Computed values

Compound & Symmetry & Case & Theory & Remark & ⁶⁹Ga isotropic hyperfine coupling [MHz] & ⁶⁹Ga anisotropic hyperfine parameter b (A∥ = a + 2b) [MHz] \\
\hline
wurtzite GaN & P63mc & Al on Ga's site next to interstitial N, charge +2, spin 1/2, about C1 symmetry, nucleus: Ga with 4 N at 1.92 to 1.97 Å, 5.36 Å from the atom with the most spin & r2SCAN on HSE06 geometries & the isotropic part lacks core polarization; in a test radical the isotropic part was over 25% off the all-electron value & 9.51 & 0.95 \\